DFT results

We ran PBEsol on lithium copper phosphide (Li2CuP) (F-43m, cubic) and found that its bulk modulus is 79 GPa.
When MgGa4P4S (R3m) is calculated with PET-MAD-S 1.6 (machine-learned potential), the bulk modulus is 73 GPa.
We ran PBEsol on palladium nickel germanide (Pd2NiGe4) (R-3m, rhombohedral) and found that its bulk modulus is 129 GPa.
We ran SevenNet-l3i5 (machine-learned potential) on CuGaSTe (I212121, orthorhombic) and found that its bulk modulus is 59 GPa.
When strontium palladium antimonide (SrPdSb) (P-6m2, hexagonal) is calculated with LDA, the bulk modulus is 66 GPa.
We ran PET-OMAD-S (machine-learned potential) on alane (R-3c, rhombohedral) and found that its bulk modulus is 34 GPa. In the lab, it shows a bulk modulus of 40 GPa.
We ran PET-OMAD-S (machine-learned potential) on the Pd-Al compound PdAl (R-3m, rhombohedral) and found that its bulk modulus is 154 GPa.
We ran PET-OMat-S (machine-learned potential) on the Ta-V-Rh compound Ta2VRh (P4/mmm, tetragonal) and found that its bulk modulus is 211 GPa.
When copper cadmium titanium sulfide (Cu2CdTiS4) (I-42m, tetragonal) is calculated with N12, the bulk modulus is 77 GPa.
We ran PET-OMAD-S (machine-learned potential) on Sc4TeSe5 (C2) and found that its bulk modulus is 65 GPa.
We ran PET-OMat-S+D3(BJ) (machine-learned potential) on ordered Sc0.4In0.4Al0.2N (R-3m, rhombohedral) and found that its bulk modulus is 198 GPa.
We ran rVV10 on AlIn2GaTe2SeS (Cm) and found that its bulk modulus is 25 GPa.
When the W-Ir compound W3Ir (Pm-3n, cubic) is calculated with HSE06, the bulk modulus is 346 GPa.
When the Mg-La-Cu-Ga compound MgLaCuGa2 (I-4m2, tetragonal) is calculated with MACE-MPA-0 (machine-learned potential), the bulk modulus is 60 GPa.
When ordered Mg0.2Cd0.4Zn0.4Se (Imm2, orthorhombic) is calculated with PET-OMat-S (machine-learned potential), the bulk modulus is 48 GPa.
When LuHBr2 (P63/mmc, hexagonal) is calculated with vdW-DF-C09, the bulk modulus is 35 GPa.
We ran WC on the Mg-Cu-Tl compound MgCu4Tl (F-43m, cubic) and found that its bulk modulus is 115 GPa.
We ran rVV10 on niobium tungsten oxide (Nb2W2O11) (R-3m, rhombohedral) and found that its bulk modulus is 53 GPa.
We ran GAM on Na2GeN2 (I4/mmm, tetragonal) and found that its bulk modulus is 34 GPa.
When Al4NP2Bi (Pmm2, orthorhombic) is calculated with PBEsol, the bulk modulus is 75 GPa.
We ran PET-MAD-S 1.6 (machine-learned potential) on Au2MgSiS4 (Pmn21, orthorhombic) and found that its bulk modulus is 26 GPa.
When Ga2Al2AsSb3 (R3m) is calculated with PBEsol, the bulk modulus is 55 GPa.
We ran LDA on cesium rubidium telluride (CsRbTe) (F-43m, cubic) and found that its bulk modulus is 17 GPa.
When HfTaAsP (P63mc) is calculated with PET-OMat-S (machine-learned potential), the bulk modulus is 152 GPa.
We ran r2SCAN on NiP2 (Pnnm) and found that its bulk modulus is 153 GPa.
We ran PET-MAD-S 1.6 (machine-learned potential) on Sr2CuN2 (I4/mmm) and found that its bulk modulus is 76 GPa.
We ran PBEsol on the La-Cd-Zn-Al compound LaCdZnAl2 (I-4m2, tetragonal) and found that its bulk modulus is 74 GPa.
When the La-Pt-Zn compound La2Pt2Zn (Immm, orthorhombic) is calculated with HSE06, the bulk modulus is 96 GPa.
We ran PET-OMat-S (machine-learned potential) on Rh3Pd3Zn3InGa2 (Cmm2, orthorhombic) and found that its bulk modulus is 148 GPa.
We ran PBEsol on the Nb-Ta-W compound Nb8TaW3 (C2/m, monoclinic) and found that its bulk modulus is 211 GPa.
We ran HSE06 on the Y-In-Zn compound Y4InZn (P4/mmm, tetragonal) and found that its bulk modulus is 52 GPa.
When the Ti-Au compound TiAu3 (Pm-3m, cubic) is calculated with LDA, the bulk modulus is 175 GPa.